{"compound": "(112) slab of tetragonal MoSi2 with one B atom substituted at the Mo site 3.1 Å below its Si-terminated surface", "system": "relaxed B position: off-site", "method": "r²SCAN+rVV10 on rescaled rev-vdW-DF2 geometries", "remark": "the same calculation in rev-vdW-DF2 missed its lab check on pure metals; a host atom moved far off its site; metastable, as the impurity lies lower away from the site", "E_subst for B replacing Mo, with μ(B) = E(BH3, gas) − (3/2)E(H2, gas) and μ(Mo) = E(solid Mo) per atom [eV]": 3.08}
{"compound": "MeOH adsorbed on α-cristobalite SiO2(101) with 4.9 Si-CH3 per nm²", "system": "coverage 0.61 × 10¹⁴ cm⁻², molecular state", "method": "HSE06-D3//r²SCAN+rVV10", "remark": "not checked against measurements", "Ead (negative values indicate attraction to the surface) [eV]": -0.35}
{"compound": "a single Bi adatom on Mo(110)", "system": "unreacted with the surface", "method": "r²SCAN+rVV10", "remark": "this method missed its lab check", "−E_ads, relative to the free atom (positive for stable adsorption) [eV]": 4.39}
{"compound": "trifluoroacetylacetone (enol) adsorbed on hydroxylated monoclinic HfO2(-111), with 2.3 terminal OH and 2.3 bridging OH per nm²", "system": "coverage 0.76 per nm², intact", "method": "r²SCAN+rVV10", "remark": "at best metastable, as a reacted form is lower in r2SCAN+rVV10", "shortest adsorbate–surface O–Hf distance [Å]": 2.14, "shortest adsorbate–surface C–O distance [Å]": 1.50, "largest-magnitude change in C-C bond length on adsorption (signed) [Å]": 0.127, "largest change in C–O bond distance upon adsorption [Å]": 0.075, "largest change in O–H bond distance upon adsorption [Å]": -0.027}
{"compound": "diamond cubic silicon", "system": "Au-N pair (Au_Si–N_Si), charge +1, spin 1/2, about C1 symmetry, nucleus: N with 3 Si at 1.85 to 1.86 Å, part of the defect, 4.39 Å from the atom with the most spin", "method": "HSE06", "principal component of A(¹⁴N) with the smallest absolute value [MHz]": -0.22, "nitrogen-14 hyperfine interaction tensor eigenvalue with the middle absolute value [MHz]": -0.46, "A(¹⁴N) principal value (largest in magnitude) [MHz]": 0.67, "core-polarization contribution to the ¹⁴N isotropic hyperfine coupling constant [MHz]": -0.19}
{"compound": "alpha-alumina", "system": "substitutional Cu impurity at the Al site, charge 0, spin 1, about C3 symmetry, nucleus: O with 3 Al at 1.84 to 1.95 Å and 1 Cu at 1.93 Å, 1.93 Å from the atom with the most spin, mean of 3 alike", "method": "PBEsol on HSE06 geometries", "isotropic hyperfine interaction with the oxygen-17 nucleus [MHz]": -22.7, "¹⁷O dipolar hyperfine coupling T (A∥ = a_iso + 2T) [MHz]": -13.1, "eQV_zz/h at the ¹⁷O nucleus [MHz]": -3.58, "spin density integrated over the atom's Voronoi cell [electrons]": 0.151}
{"compound": "wurtzite GaN", "space_group": "P63mc", "system": "Sn on Ga's site next to interstitial H, charge 0, atom: N with 3 Ga at 1.96 to 1.97 Å and 1 Sn at 2.11 Å, 2.1 Å from the defect", "method": "r2SCAN", "ground-state Bader charge of N [e]": -1.60, "defect-induced change in the Bader charge on nitrogen [e]": 0.01}
{"compound": "O interstitial in 2:1:3 (In:Ga:Zn) amorphous In-Ga-Zn oxide", "system": "at a site where it rests at charge 0 as a peroxide ion, with O bonded to Zn at 1.99 Å, Zn at 2.01 Å, Zn at 2.41 Å, and O bonded to Zn at 2.05 Å, Zn at 2.18 Å, In at 2.27 Å, Fermi level at the conduction band minimum, against ½O2", "method": "HSE06 (relaxed in HSE06)", "remark": "a learned potential made the glass; not checked against measurements, and a related check on crystals missed; one site in one model; includes a lasting rearrangement of the glass", "charged-state formation energy (q = 0) [eV]": 0.85, "charged-state formation energy (q = -2) [eV]": -0.27}
{"compound": "CH2N* → CH2* + N* on W(110)", "method": "RPBE//rev-vdW-DF2", "Ea from the adsorbed reactant [eV]": 0.99}
{"compound": "monoclinic HfO2, space group P21/c, with La on 3.12% and Ta on 3.12% of cation sites", "system": "cell and ions relaxed to zero stress, single Hf30LaTaO64 SQS cell", "method": "HSE06", "remark": "not checked against measurements", "ε∞ (mean)": 4.29}
{"compound": "Ru(0001) with 1 ML of H in fcc sites", "system": "C atom (in C4H10AlO; bonded to H, O and 2 C) of reacted AlMe2(OiPr) (split into C4H10AlO (on Ru) and CH4 (with H from the slab, with no bond to the surface)), adsorbed at a surface density of 0.99 × 10¹⁴ per cm²", "method": "RPBE ΔSCF on r²SCAN+rVV10 geometries", "remark": "its lab check passed, but had no case like this; other products may be lower", "EB(C 1s) (EF = 0, calibrated to one experimental line) [eV]": 285.94}
{"compound": "underdense amorphous InGaZnO4 of density 4.75 g/cm³", "system": "In atom (with a share of the trapped electrons; neighbours O at 2.12 and 2.19 Å; nearest metal In at 3.39 Å; 3.6 Å from the defect) at interstitial H (charge -1; as a hydroxyl; nearest metals Zn at 2.5 Å, In at 2.7 Å, In at 2.7 Å, Ga at 2.9 Å and Ga at 3.6 Å)", "method": "r2SCAN", "remark": "such values missed their lab check, which had only other elements; a learned potential made the glass; it may ionize in a larger cell; metals trap two of the electrons, and in HSE06 such forms are almost never as stable as charge +1", "¹¹⁵In C_Q [MHz]": 438, "quadrupolar asymmetry": 0.65}
{"compound": "gas-phase dissociation TeH(NMe2)⁺ → Te(NMe2)⁺ + H", "method": "ωB97M-V//ωB97X-D3(BJ)", "remark": "not checked against measurements; spin-contaminated", "dissociation energy (T = 0 K) [eV]": 2.50}
{"compound": "bare Cu(111)", "system": "C atom (bonded to 3 H and C; one of 2 alike) of intact adsorbed iPrOH, coverage 1.14 per nm²", "method": "r²SCAN on r²SCAN+rVV10 geometries", "remark": "the hole is probably overscreened in this small cell", "net Bader charge of the core-ionized carbon atom, core-hole charge included [e]": -1.10, "increase in the adsorbate's Bader electron population with the core hole (an overestimate of the charge transfer)": 0.29}
{"compound": "gas-phase reaction HfCpCl3 + SiH3OSiOSiH3 → Hf(SiCl(OSiH3)2)CpCl2", "system": "second reactant: a molecular model of a twofold Si, which is a silylene; surface modeled: silica", "method": "transition-state theory with Eckart tunneling on ωB97M-V//ωB97X-D3(BJ)", "remark": "not checked against measurements; another of the model's groups binds in the highest saddle, which may lie too low; overstated, as the saddle lies below the reactants", "log₁₀[k∞(100 °C)/(cm³ molec⁻¹ s⁻¹)]": -12.8, "log₁₀[k∞(200 °C)/(cm³ molec⁻¹ s⁻¹)]": -13.8, "log₁₀[k∞(300 °C)/(cm³ molec⁻¹ s⁻¹)]": -14.4, "log₁₀[k∞(400 °C)/(cm³ molec⁻¹ s⁻¹)]": -14.8}
{"compound": "a-TiO2 with a surface OH coverage of 4.1 per nm²", "system": "reaction O-[C3H9Si]* + Ti(NMe2)4 → O-Ti(NMe2)3* + [C3H9Si]NMe2 (Ti(NMe2)4 = tetrakis(dimethylamido)titanium) at a full inhibitor layer of (dimethylamino)trimethylsilane (bound by SiMe3(NMe2) + H* → SiC3H9* + C2H7N; 3.4 per nm²), less one molecule per cell,, surface cell area 1.46 nm²", "method": "rev-vdW-DF2//r²SCAN+rVV10", "remark": "not checked against measurements; one patch of a glass that a learned potential made", "ETS − E(separated reactants) [eV]": 1.54, "ETS − EIS, with the adsorbed state as initial state (IS) [eV]": 2.26, "reaction energy from the separated reactants to the adsorbed products [eV]": -0.50, "reaction energy between isolated reactants and isolated products [eV]": -0.33}